r²SCAN+U run on rhombohedral B4 Np1 O12 Sc3 (R3) finished: saturation magnetic polarisation Js = 0.21 T
r²SCAN run on monoclinic Li1 Rb1 S3 Ti1 (C2/c) finished: electron effective mass m* = 1.10 m_e
r²SCAN run on monoclinic Ir1 O8 P2 Tl1 (C2/m) finished: magnetic moment = 0.00 μ_B/atom
r²SCAN run on Na2Sc2RhO6 (C2/m) finished: E(VB) − E(VB−1) in the spin channel of the valence-band maximum = 0.18 eV
r²SCAN+U run on lammerite (Cu3(AsO4)2) (P21/c) finished: Bader volume averaged over Cu sites = 10.1 Å³, Bader volume averaged over As sites = 7.4 Å³, Bader volume averaged over O sites = 12.9 Å³
r²SCAN+rVV10 run on rhombohedral Cs1 Pd2 S3 (R-3m) finished: volume per atom = 24.8 Å^3/atom
r²SCAN run on tetragonal Ag1 Mg1 Sc1 Zr1 (P4mm) finished: N_3d(EF) of Sc in states/(eV·Sc atom) = 1.04, N_4d(EF) of Zr in states/(eV·Zr atom) = 1.45, N_4d(EF) of Ag in states/(eV·Ag atom) = 0.036
r²SCAN run on rhombohedral Ba1 La3 (R-3m) finished: La–La nearest-neighbor distance = 3.76 Å, Ba–Ba nearest-neighbor distance = 3.89 Å